Formula  Space group  Functional  ΔEf [eV atom⁻¹]
rhombohedral TlLaIn2Cl6  R3, rhombohedral  PBEsol  -1.46